Simulation summary

When Ir3As2P4 in P21/c is calculated with DFT (r2SCAN), the density is 9.78 g/cm3, the ΔE vs. competing phases is 40 meV atom⁻¹ and the cohesive energy (E_coh) is 5.23 eV per atom.